HfZn2Sn [P4/mmm] / DFT-r2SCAN / ε″ (interband, 0.5 eV): 17 / ε″ (interband, 0.75 eV): 16 / ε″ (interband, 1 eV): 15 / ε″ (interband, 1.25 eV): 13 / ε″ (interband, 1.5 eV): 16 / ε″ (interband, 2 eV): 23
Nb$_{5}$Ge [Cmmm] / DFT-r2SCAN / 450 nm reflectance: 52 % / 550 nm reflectance: 57 % / 633 nm reflectance: 63 % / 650 nm reflectance: 64 %
C$_{16}$H$_{14}$N$_{6}$O [P-1] / r2SCAN+rVV10 / VB1–VB2 splitting: 0.24 eV
LaSc3(BO3)4 [C2/c] / r2SCAN shifted to the HSE06 gap / RI (long-wavelength limit): 1.80 / high-frequency dielectric constant: 3.22 / refractive index at a wavelength of 589 nm: 1.82 / long-wavelength refractive-index anisotropy: 0.071 / 589 nm birefringence: 0.074 / Abbe number (ν$_{d}$): 53; vs expt.: LaSc3(BO3)4 (phase not stated): refractive index 1.828 (single crystal, at 1000 nm, along z)
TiPt$_{9}$Al$_{2}$ [P4/mmm] / DFT-r2SCAN (remark: metallic, and in good metals electrons carry most of the heat) / Pugh's ratio B/G: 2.49 / longitudinal sound velocity: 4.71 km s⁻¹ / shear wave velocity: 2.41 km s⁻¹ / mean sound velocity v$_{m}$: 2.70 km s⁻¹ / Debye temp.: 327 K / κ$_{min}$: 0.88 W/(m K)
CaNTe [P21/c] / r2SCAN+rVV10 / average Bader volume of Ca: 14.8 Å³ / average Bader volume of N: 17.5 Å³ / average Bader volume of Te: 52.9 Å³
K2Cu2TeO6 [C2/m] / r2SCAN shifted to the HSE06 gap / c-axis refractive index at 589 nm: 1.72 / index of refraction for 589 nm light polarized perpendicular to the bc-plane: 1.83 / refractive index n$_{b}$ at 589 nm: 2.02
HfTiMoPt [F-43m] / DFT-r2SCAN / DOS at the Fermi level: 0.37 per eV per atom
Sc$_{3}$Co$_{2}$Ge$_{7}$ [Cmmm] / DFT-r2SCAN / real part of the dielectric function at 633 nm: 0.59 / absorptive part ε$_{2}$ of the complex permittivity for 633 nm light: 28
CrV$_{2}$O$_{6}$ [C2/m] / r2SCAN+U / atomic volume: 11 Å^3/atom
PaCm$_{2}$O$_{6}$ [Immm] / DFT-r2SCAN / E$_{form}$: -3.6 eV atom⁻¹
K2AuVSe4 [Fddd] / r2SCAN+rVV10 / E$_{form}$: -0.9 eV atom⁻¹